1. amorphous SiO2 with 4.1 OH per nm², reaction O-H* + Hf(MeCp)2Me(OMe) → O-Hf(MeCp)2(OMe)* + CH4 (Hf(MeCp)2Me(OMe) = methoxo(methyl)bis(methylcyclopentadienyl)hafnium) at a full inhibitor layer of acetic acid (bound by AcOH + OH* → C2H3O2* + H2O; 3.4 per nm²), 1.45 nm² cell, gas at 10 Pa: transition-state theory on ωB97M-V//r²SCAN+rVV10 (remark: not checked against measurements; one patch of a glass that a learned potential made; the slab has a lower form; with estimated vibrations) Arrhenius activation energy of the surface reaction starting from the adsorbed state at 250 °C 1.75 eV, decadic logarithm of the rate coefficient in s⁻¹ for reaction out of the adsorbed state at 250 °C -5.4, log10 of the reaction probability per surface collision at 250 °C -15.8